Computed values

Crystal	Symmetry	Case	Functional	Result
AuRh₇	Fm3̄m, #225	ε_[110] = -2.4%, uniaxial	SevenNet-0 (machine-learned potential)	volume 14.6 Å3/atom
Pb₂SnZnTe₄	R3̄m, #166	-	r2SCAN	DOS within ~0.2 eV of E_F 0.047 states/eV per atom
Ta₂IrAl₅	C2/m, #12	ε_[010] = +3.6%, uniaxial	r2SCAN	a-axis length 9.683 Å; b 5.813 Å; c 5.507 Å; density ρ 8.930 g/cm3; average nearest-neighbor distance ⟨d_NN⟩ 2.754 Å; shortest Al nearest-neighbour distance 2.754 Å
In2TeS	Ima2	+1.2% biaxial strain in the (001) plane	r2SCAN	E(ε) − E(0) 1.190 meV/atom; half-trace of the in-plane stress tensor (compression negative) 0.555 GPa